| Compound | System | Method | Bond length r(F–Be) in the defect centre [Å] |
|---|---|---|---|
| hexagonal gallium nitride | complex formed by Be on the Ga site and F on the N site, charge -1, C1 but nearly Cs symmetry | RPBE at r²SCAN's lattice | 1.625 |